* Ga₄NPAs₂ in Amm2: DFT-r2SCAN a-axis lattice constant 3.773 angstrom, b-axis lattice constant 7.545 angstrom, c-axis lattice parameter 10.67 angstrom